DFT results

[DD-RSH-CAM] MgSn(BO3)2 [R-3, no. 148]: calculated band gap energy Eg from DD-RSH-CAM = 7.93 eV
[DD-RSH-CAM] MgZnS2 [Pna21]: calculated band gap energy Eg from DD-RSH-CAM = 4.85 eV